Calculated properties

K2Na2Cu4Te3Se (space group Cm) / HSE06 / volume: 25.6 Å^3/atom